First-principles data

| formula | system | method | center-to-ligand d_min(W–C) [Å] | longest centre–ligand distance r_max(W–C) [Å] | θ_min(C–W–C) [degrees] | largest carbon–tungsten–carbon bond angle [degrees] | smallest C-W-C2Me2 angle [degrees] | largest C-W-C2Me2 angle [degrees] |
|---|---|---|---|---|---|---|---|---|
| gaseous W(C2Me2)(CO)5⁺ | doublet, cation of: (2-butyne)pentacarbonyltungsten | ωB97X-D3(BJ) | 2.087 | 2.158 | 86 | 179 | 90 | 180 |